DFT results

Q: What does BEEF-vdW give for the (10-10) surface of Ca-Pd-In-Sn compound Ca3PdIn3Sn2 (P-62m) (6.5 Å film)?
A: The average DOS within approximately ±0.2 eV of the Fermi level is 0.912 states/eV per atom.

Task: estimate the LDA result for the (1 0 0) surface of W-Co-Pt compound WCoPt2 (I4/mmm) (7.5 Å film).
Answer: work function 5.12 eV

Q: What does r²SCAN+SOC give for a neutral missing Ta atom (v(Ta)) (site 1 of 3) in Ta-Mo compound Ta3Mo (Pmma) (32-atom cell, Mo-rich) (remark: doubtful: it includes the strain energy of another functional's geometry)?
A: The defect formation enthalpy ΔHf is 4.56 eV.

Q: What does PBEsol give for Bi substituting for Te in BeTe (P42/mnm) (1 in 16)?
A: The energy of substitution is 2.28 eV.

Task: estimate the r2SCAN result for a neutral Ge-on-Mg antisite (Ge(Mg)) in magnesium lanthanum ruthenium germanide MgLaRu2Ge2 (P4mm) (24-atom cell).
Answer: average DOS within approximately ±0.4 eV of the Fermi level 0.416 states/eV per atom

Task: estimate the HISS result for a (010) thin film of sodium gallium oxide NaGaO2 (about 7 Å thick, with Ag for the outermost Na).
Answer: electron affinity 4.08 eV

Q: What does r2SCAN give for the Ti-Mo-Al compound Ti2MoAl5 (P4/mmm)?
A: The length of lattice vector a is 3.869 Å and the unit-cell parameter c is 8.240 Å.

Task: estimate the r2SCAN result for Li substituting for Ga in Hf5Ga (Cmmm) (1 in 6).
Answer: average DOS within approximately ±0.4 eV of the Fermi level 0.953 states/eV per atom

Q: What does MVS give for Pb2OPo (P4/nmm)?
A: The calculated electronic band gap is 0.90 eV.

Q: What does r²SCAN+D4 give for an As-on-Se substitution (As(Se)) in magnesium aluminum selenide MgAl2Se4 (P-42m) (1 in 16)?
A: The cell spin magnetic moment is 1 μB and the largest atomic spin magnetic moment is 0.420 μB.

Q: What does SG4 give for Ta substituting for Hf in HfNiCuIn (P-3m1) (1 in 8)?
A: The average DOS within approximately ±0.4 eV of the Fermi level is 0.524 states/eV per atom.

Q: What does PBEsol give for a Zn-on-Cu substitution (Zn(Cu)) in rhodium copper silicide Rh2CuSi (Fm-3m) (1 in 8)?
A: The energy of substitution is -0.70 eV.

Task: estimate the PBEsol result for C-type La2O3.
Answer: enthalpy of formation -3.52 eV atom⁻¹
Measurements on La2O3 (A-type hexagonal, P-3m1) find a formation enthalpy of -3.72 eV/atom (298 K).

Q: What does PBEsol give for a neutral Ti vacancy (site 6 of 6) in Ti6PtNiSi8 (Pm) (32-atom cell, from the pure elements)?
A: The defect formation enthalpy ΔHf is 2.11 eV.

Task: estimate the PBEsol result for a neutral missing Cs atom (v(Cs)) in Cs2PdTeO6 (P-3m1) (30-atom cell).
Answer: cell spin magnetic moment 0.999 μB and largest atomic spin magnetic moment 0.067 μB

Q: What does r2SCAN give for the Ca-Au-Ga compound CaAu6Ga2 (P-31m)?
A: The length of lattice vector a is 5.663 Å and the unit-cell parameter c is 6.927 Å.

Task: estimate the r2SCAN result for the barium zirconium tin oxide Ba2ZrSnO6 (P4/mmm).
Answer: length of lattice vector a 5.880 Å and unit-cell parameter c 4.186 Å

Task: estimate the HSE06 result for the (001) surface of BaHfSe3 (Cmcm) (10.4 Å film).
Answer: IP 5.19 eV

Task: estimate the LDA result for Cr2Ag2SbS6(0 1 0) (C2/m) (10.7 Å film) (remark: doubtful: it includes the strain energy of another functional's geometry).
Answer: γ_surf 0.65 J/m2

Q: What does r²SCAN+SOC give for the (111) surface of Ti3Te (Pm-3m) (14.1 Å film)?
A: The work function is 3.80 eV.

Q: What does r2SCAN give for SrCa3Rh2Ag2N2 (Fmmm)?
A: The density is 5.481 g/cm^3, the average nearest-neighbor distance is 2.417 Å, the length of lattice vector a is 7.584 Å, the unit cell dimension b is 10.14 Å, the unit-cell parameter c is 10.36 Å and the Ca–neighbour distance averaged over the 2 closest atoms is 2.532 Å.

Task: estimate the HISS result for the (1 0 0) surface of zirconium gold germanide Zr2AuGe2 (P4/mbm) (3.4 Å film) (remark: doubtful: it includes the strain energy of another functional's geometry).
Answer: γ_surf 1.59 J/m2

Q: What does PBEsol give for a (110) thin film of Ba-Mg-Au compound Ba2MgAu (about 8 Å thick (on the ordered crystal's own axes), with Ni for the outermost Au)?
A: The average nearest-neighbor distance is 3.244 Å, the vertical height h between the lowest and highest atoms is 5.605 Å and the nearest-neighbour distance from a substitution site to the rest of the slab is 2.903 Å.

Task: estimate the MACE-MPA-0 (machine-learned potential) result for the Fe-Co-Pt-Ni compound Fe3CoPtNi5 (Pm).
Answer: arithmetic mean of the Voigt and Reuss shear moduli 90.68 GPa, Hill-averaged Young's modulus 236.5 GPa, highest Γ-point phonon frequency of the simulation cell 254.9 cm^-1, mixing energy relative to Fe3Pt2Ni5 and Fe3Co2Ni5 in the P2/m structure 7.700 meV/atom, ν (Hill average) 0.304 and longitudinal wave velocity of the polycrystalline aggregate 5.666 km/s

Task: estimate the LDA result for a Cl-on-O substitution (Cl(O)) (4-fold site) in calcium iridium oxide Ca5Ir3O12 (P-62m) (1 in 24).
Answer: average DOS within approximately ±0.4 eV of the Fermi level 0.536 states/eV per atom

Task: estimate the r2SCAN result for a neutral Ru-on-Ti antisite (Ru(Ti)) in potassium titanium ruthenium oxide K2TiRuO6 (Fm-3m) (40-atom cell).
Answer: mean outward displacement of first-shell atoms from the defect site -0.009 Å and maximum host-atom displacement 0.013 Å

Q: What does PBEsol give for a neutral Cu interstitial in Ag2AuGaF6 (C2/m) (30-atom cell)?
A: The cell spin magnetic moment is 1 μB and the largest atomic spin magnetic moment is 0.370 μB.

Task: estimate the PBEsol result for Be2Pr2GeO7(1 0 0) (P-421m) (3.8 Å film) (remark: not the ground state).
Answer: largest atomic spin magnetic moment 1.831 μB

Q: What does r2SCAN give for Mo substituting for Mg in Mg2SiO4 (Fd-3m) (1 in 16)?
A: The cell spin magnetic moment is 2 μB and the largest atomic spin magnetic moment is 1.331 μB.

Q: What does HSE06 give for Ga5AlN3Sb3(0 1 0) (Cm) (5.6 Å film)?
A: The average nearest-neighbor distance is 2.062 Å, the slab thickness between the outermost nuclei is 4.866 Å and the min. internuclear distance is 1.856 Å.

Task: estimate the HSE06 result for Ag substituting for Zn in ZnIn2GeN4 (I-42m) (1 in 4).
Answer: calculated maximum gap around the Fermi energy 0.515 eV and calculated energy separation between the highest filled and lowest empty states 0.000 eV

Task: estimate the r2SCAN result for Cu2HgSnSe2S2 (Fmm2).
Answer: average volume per atom 23.0 Å³/atom